formula; space group; theory; result
F1 Ho1 Mo1 O4; P2₁/c; r2SCAN; "V_zz(Mo) 5.70 ×10²¹ V/m²; asymmetry parameter of the electric field gradient at Mo 0.76; size of the Mo NMR quadrupolar coupling C_Q 3.03 MHz; highest Mo NQR frequency 0.835 MHz; V_zz(F) -2.78 ×10²¹ V/m²; asymmetry parameter of the electric field gradient at F 0.73"
Cu1 Ga2 Ni1 Y1; I4̄m2; r2SCAN; "V_zz(Cu) 0.46 ×10²¹ V/m²; asymmetry parameter of the electric field gradient at Cu 0.00; size of the Cu NMR quadrupolar coupling C_Q 2.45 MHz; highest Cu NQR frequency 1.23 MHz; V_zz(Ga) 3.75 ×10²¹ V/m²; asymmetry parameter of the electric field gradient at Ga 0.65"
O12 P3 Sb2; R3̄; r2SCAN; "V_zz(P) 2.13 ×10²¹ V/m²; asymmetry parameter of the electric field gradient at P 0.85"
Ba2 Ca1 Cu2 Mo1 O8; P4/mmm; r2SCAN+U; "V_zz(Ba) -1.08 ×10²¹ V/m²; asymmetry parameter of the electric field gradient at Ba 0.00; size of the Ba NMR quadrupolar coupling C_Q 6.14 MHz; highest Ba NQR frequency 3.07 MHz; V_zz(Ca) -1.05 ×10²¹ V/m²; asymmetry parameter of the electric field gradient at Ca 0.00"
Cr2 Mn1 Nb1 O8; Cmmm; r2SCAN+U; "V_zz(Mn) 0.81 ×10²¹ V/m²; asymmetry parameter of the electric field gradient at Mn 0.59; size of the Mn NMR quadrupolar coupling C_Q 6.48 MHz; highest Mn NQR frequency 1.83 MHz; V_zz(Cr) -4.81 ×10²¹ V/m²; asymmetry parameter of the electric field gradient at Cr 0.81"
Y2ScPd5Al2; P4/mbm; r2SCAN; "V_zz(Al) -0.59 ×10²¹ V/m²; asymmetry parameter of the electric field gradient at Al 0.41; size of the Al NMR quadrupolar coupling C_Q 2.09 MHz; highest Al NQR frequency 0.606 MHz"
C₁₄H₁₃NO₄S; P1̄; r2SCAN+rVV10; "V_zz(N) -9.69 ×10²¹ V/m²; asymmetry parameter of the electric field gradient at N 0.31; size of the N NMR quadrupolar coupling C_Q 4.79 MHz; highest N NQR frequency 3.96 MHz; V_zz(S) 3.69 ×10²¹ V/m²; asymmetry parameter of the electric field gradient at S 0.22"
In1 Rh1 Y4; F4̄3m; r2SCAN; "V_zz(Rh) 10.6 ×10²¹ V/m²; asymmetry parameter of the electric field gradient at Rh 0.00; V_zz(In) 11.0 ×10²¹ V/m²; asymmetry parameter of the electric field gradient at In 0.00; size of the In NMR quadrupolar coupling C_Q 205 MHz; highest In NQR frequency 34.2 MHz"
Ba3 P1 Sb1; Cmmm; r2SCAN+rVV10; "V_zz(P) -1.71 ×10²¹ V/m²; asymmetry parameter of the electric field gradient at P 0.25"
Ag2 Pt1 Zn5; I4/mmm; r2SCAN; "V_zz(Ag) 3.91 ×10²¹ V/m²; asymmetry parameter of the electric field gradient at Ag 0.00"
Ac1 Np1 O6 Rb2; Fm3̄m; r2SCAN; "V_zz(Rb) 0.00 ×10²¹ V/m²; V_zz(Ac) 0.00 ×10²¹ V/m²; V_zz(Np) 0.00 ×10²¹ V/m²; V_zz(O) 2.95 ×10²¹ V/m²; asymmetry parameter of the electric field gradient at O 0.00; size of the O NMR quadrupolar coupling C_Q 1.83 MHz"
BaZnGa; Cmce; r2SCAN; "V_zz(Ba) -11.2 ×10²¹ V/m²; asymmetry parameter of the electric field gradient at Ba 0.14; size of the Ba NMR quadrupolar coupling C_Q 63.7 MHz; highest Ba NQR frequency 32.0 MHz; V_zz(Zn) 4.68 ×10²¹ V/m²; asymmetry parameter of the electric field gradient at Zn 0.72"
RbLiCu₂(SO₄)₂(OH)·H₂O; Cm; r2SCAN+U; "V_zz(Rb) 1.45 ×10²¹ V/m²; asymmetry parameter of the electric field gradient at Rb 0.66; size of the Rb NMR quadrupolar coupling C_Q 4.68 MHz; highest Rb NQR frequency 2.50 MHz; V_zz(Li) -0.155 ×10²¹ V/m²; asymmetry parameter of the electric field gradient at Li 0.81"
Ga3 Pd1 Y2 Zn4; P4̄m2; r2SCAN; "V_zz(Y) 3.44 ×10²¹ V/m²; asymmetry parameter of the electric field gradient at Y 0.69; V_zz(Pd) -3.21 ×10²¹ V/m²; asymmetry parameter of the electric field gradient at Pd 0.00; size of the Pd NMR quadrupolar coupling C_Q 51.2 MHz; highest Pd NQR frequency 15.4 MHz"
CrFeNi2; P4/mmm; r2SCAN; "V_zz(Cr) -0.42 ×10²¹ V/m²; asymmetry parameter of the electric field gradient at Cr 0.00; size of the Cr NMR quadrupolar coupling C_Q 1.53 MHz; highest Cr NQR frequency 0.763 MHz; V_zz(Fe) 0.89 ×10²¹ V/m²; asymmetry parameter of the electric field gradient at Fe 0.00"
Rb2CrSnBr6; I4/mmm; r2SCAN+U+rVV10; "V_zz(Rb) -0.20 ×10²¹ V/m²; asymmetry parameter of the electric field gradient at Rb 0.00; size of the Rb NMR quadrupolar coupling C_Q 0.660 MHz; highest Rb NQR frequency 0.330 MHz; V_zz(Cr) 6.28 ×10²¹ V/m²; asymmetry parameter of the electric field gradient at Cr 0.00"
Ca3Zn3Si; C2/m; r2SCAN; "V_zz(Si) -1.08 ×10²¹ V/m²; asymmetry parameter of the electric field gradient at Si 0.41"
F8 Mo1 Na1 Pb2; P2/m; r2SCAN+U; "V_zz(Mo) -4.09 ×10²¹ V/m²; asymmetry parameter of the electric field gradient at Mo 0.75; size of the Mo NMR quadrupolar coupling C_Q 2.17 MHz; highest Mo NQR frequency 0.600 MHz"
Ca2 Na1 O6 Re1; P2₁/c; r2SCAN; "V_zz(Na) -0.59 ×10²¹ V/m²; asymmetry parameter of the electric field gradient at Na 0.58; size of the Na NMR quadrupolar coupling C_Q 1.49 MHz; highest Na NQR frequency 0.787 MHz; V_zz(Ca) -2.69 ×10²¹ V/m²; asymmetry parameter of the electric field gradient at Ca 0.92"
Zr6C3O2; C2/m; r2SCAN; "V_zz(O) -0.51 ×10²¹ V/m²; asymmetry parameter of the electric field gradient at O 0.29; size of the O NMR quadrupolar coupling C_Q 0.316 MHz; highest O NQR frequency 0.093 MHz"
SrAgInSn2; I-4m2; r2SCAN; "V_zz(In) -7.76 ×10²¹ V/m²; asymmetry parameter of the electric field gradient at In 0.00; size of the In NMR quadrupolar coupling C_Q 145 MHz; highest In NQR frequency 24.1 MHz; V_zz(Sn) -11.4 ×10²¹ V/m²; asymmetry parameter of the electric field gradient at Sn 0.46"
Cr1 Fe2 Ni6; Fmmm; r2SCAN; "V_zz(Cr) -0.30 ×10²¹ V/m²; asymmetry parameter of the electric field gradient at Cr 0.75; size of the Cr NMR quadrupolar coupling C_Q 1.07 MHz; highest Cr NQR frequency 0.584 MHz; V_zz(Fe) 1.43 ×10²¹ V/m²; asymmetry parameter of the electric field gradient at Fe 0.51"
B1 Ni2 O6 V1; Pnma; r2SCAN+U; "V_zz(Ni) 1.68 ×10²¹ V/m²; asymmetry parameter of the electric field gradient at Ni 0.20; size of the Ni NMR quadrupolar coupling C_Q 6.60 MHz; highest Ni NQR frequency 3.32 MHz; V_zz(V) -6.54 ×10²¹ V/m²; asymmetry parameter of the electric field gradient at V 0.98"
Ni1 P1 Y1; P6₃/mmc; r2SCAN; "V_zz(Y) -1.35 ×10²¹ V/m²; asymmetry parameter of the electric field gradient at Y 0.00; V_zz(Ni) 5.05 ×10²¹ V/m²; asymmetry parameter of the electric field gradient at Ni 0.00; size of the Ni NMR quadrupolar coupling C_Q 19.8 MHz; highest Ni NQR frequency 9.89 MHz"